Simulation summary

- Pt2Pd2Mg (Immm): HSE12 volume 15.2 Å³ per atom
- ordered CaS0.25Se0.75 (Cmmm, no. 65), -3.6% biaxial strain in the (001) plane: DFT-r2SCAN volume 24.1 Å³ per atom
- ScTiSnN (P-6m2): rSCAN volume 15.5 Å³ per atom
- Ba3SrIn4N4 (I4mm): DFT-HSE06 volume 23.2 Å³ per atom